Simulation summary

Compound & Method & Remark & Transition-state energy relative to the adsorbed reactant [eV] \\
\hline
CCHCC* → CHC* + C2* on Ru(10-15) & RPBE//rev-vdW-DF2 & - & 0.67 \\
MoO* dissociation to Mo* and O* on the Mo(111) surface & r2SCAN+rVV10//rev-vdW-DF2 & the same calculation in rev-vdW-DF2 missed its lab check & 1.03 \\